{"compound": "free-standing (101) slab of polar orthorhombic (Pca21) ZrO₂ with 8 cation layers", "system": "P ∥ c, OH⁻(ads) on the P+ face and H⁺(ads) on the P− face, 1 of each per 37 Å² cell", "method": "LDA on r2SCAN+rVV10 geometries", "remark": "not checked against measurements; the bare film is only metastable", "E(products) − E(reactants) per pair of charges put on the faces when the bare slab takes up H₂O [eV]": -3.314}
{"compound": "a free-standing (100) film of 8 cation layers cut from tetragonal (P42/nmc) Hf0.5Zr0.5O2", "system": "indexed on a 3.6 × 3.6 × 5.2 Å cell, Hf and Zr in alternate planes, with 1 NH3 taken up on each face per 37 Å² cell", "method": "r2SCAN+rVV10", "remark": "not checked against measurements; the bare film is only metastable; it may have no barrier to the lower form; only metastable", "binding energy per adsorbed NH₃ relative to the pristine film (negative for favorable binding) [eV]": -1.683}
{"compound": "(111)-cut slab of cubic HfO₂ (P-43m) with 5 cationic layers and vacuum on both sides", "system": "double-sided H₂O adsorption, 4 per side per 44 Å² cell", "method": "LDA on r2SCAN+rVV10 geometries", "remark": "the same calculation in r2SCAN+rVV10 missed its lab check; the film left that phase as it relaxed, and what it became depends on the search; the bare film was held to its symmetry", "binding energy per adsorbed H₂O relative to the pristine film (negative for favorable binding) [eV]": -1.593}